Computed values

delafossite PrCuO2
functional: r2SCAN
E_f: -2.40 eV/atom

Cs2NaTiF6 (space group C2/m)
functional: r2SCAN+U
E_f: -3.37 eV/atom